Task: estimate the harmonic phonons (r2SCAN+U+rVV10, with PBEsol's Born charges) result for Gd3CuO6 (P-1).
Answer: minimum Γ-point optical phonon frequency using r2SCAN with a Hubbard U correction (imaginary modes negative) 76 1/cm, max. phonon frequency at q = 0 (r2SCAN+U, without NAC) 641 1/cm, min ω_ph(q) over cell-doubling q (r2SCAN+U, < 0 if imaginary) -32 1/cm, largest imaginary phonon frequency (r2SCAN+U, reported as negative, 0 if none) -32 1/cm and maximum phonon frequency ω_max calculated with r²SCAN+U 658 1/cm